First-principles data

hybrid DFT (HSE06) run on monoclinic MgIn₂Se₂Te₂ (C2) finished: mean interatomic distance between selenium and its 3 nearest neighbouring atoms = 2.616 Å
r2SCAN+D3(BJ) run on monoclinic NbSn₂PtSe₈ (P2/m) finished: mean interatomic distance between selenium and its 3 nearest neighbouring atoms = 2.642 Å
r2SCAN+D3(BJ) run on monoclinic TiSn₂TaSe₈ (P2/m) finished: mean interatomic distance between selenium and its 3 nearest neighbouring atoms = 2.655 Å
r2SCAN+D3(BJ) run on monoclinic ordered WSe₀.₂₅S₁.₇₅ (Cm) finished: mean interatomic distance between selenium and its 3 nearest neighbouring atoms = 2.523 Å, mean interatomic distance between sulfur and its 3 nearest neighbouring atoms = 2.406 Å
DFT (r2SCAN) run on RbSc5Se8 (C2/m) finished: mean interatomic distance between selenium and its 3 nearest neighbouring atoms = 2.699 Å
rev-vdW-DF2 run on monoclinic Al₃TeSe₃ (Pm) finished: mean interatomic distance between selenium and its 3 nearest neighbouring atoms = 2.557 Å, mean interatomic distance between tellurium and its 3 nearest neighbouring atoms = 2.724 Å
rev-vdW-DF2 run on monoclinic ordered Ga₀.₅Al₀.₂₅In₀.₂₅Te₀.₃₇₅Se₀.₁₂₅S₀.₅ (Cm) finished: mean interatomic distance between selenium and its 3 nearest neighbouring atoms = 2.500 Å, mean interatomic distance between tellurium and its 3 nearest neighbouring atoms = 2.643 Å
r2SCAN+rVV10 run on Ge3Se2S (Amm2) finished: mean interatomic distance between selenium and its 3 nearest neighbouring atoms = 2.589 Å
r2SCAN+D3(BJ) run on monoclinic TaPt₂Se₅Te (Cm) finished: mean interatomic distance between selenium and its 3 nearest neighbouring atoms = 2.572 Å
DFT (r2SCAN) run on BaCu2InSe2S2 (Fmm2) finished: mean interatomic distance between selenium and its 3 nearest neighbouring atoms = 2.516 Å
r2SCAN+rVV10 run on monoclinic Ti₂MnSe₄S₂ (C2/m) finished: mean interatomic distance between selenium and its 3 nearest neighbouring atoms = 2.533 Å, mean interatomic distance between sulfur and its 3 nearest neighbouring atoms = 2.385 Å
r2SCAN+rVV10 run on NbCr2Se6 (C2/m) finished: mean interatomic distance between selenium and its 3 nearest neighbouring atoms = 2.532 Å
DFT-PBEsol run on Sn2Ge6S4Te3Se (Cm) finished: mean interatomic distance between selenium and its 3 nearest neighbouring atoms = 2.665 Å, mean interatomic distance between tellurium and its 3 nearest neighbouring atoms = 2.818 Å
DFT (r2SCAN) run on orthorhombic SrScAgTe₂Se (Cmc2₁) finished: mean interatomic distance between selenium and its 3 nearest neighbouring atoms = 2.723 Å
HSE06+D3 run on monoclinic ScSbSe₃ (P2₁/m) finished: mean interatomic distance between selenium and its 3 nearest neighbouring atoms = 2.708 Å
r2SCAN+D3(BJ) run on monoclinic ordered SnSTe₀.₇₅Se₀.₂₅ (Pm) finished: mean interatomic distance between selenium and its 3 nearest neighbouring atoms = 2.722 Å, mean interatomic distance between tellurium and its 3 nearest neighbouring atoms = 2.890 Å